Computed values

Compound & Space group & Case & Method & Remark & Energy of substitution [eV] \\
\hline
Ge5Si11 & Pm & Sb substituting for Ge (site 3 of 5), 1 in 10 & rVV10 & doubtful: it includes the strain energy of another functional's geometry & 1.11 \\
Mn5Si3-type Y5Si3 & - & Ge incorporated on the Si sublattice (GeSi), 1 in 12 & DFT (r2SCAN) & doubtful: it includes the strain energy of another functional's geometry & -0.38 \\
In5AlN6 & P3m1 & S substituting for N (site 6 of 6), 1 in 18 & SevenNet-0 (machine-learned potential) & - & -0.28 \\
Ta5NbC6 & P2/m & Mo substituting for Ta (site 3 of 3), 1 in 10 & DFT-PBE & - & 1.49 \\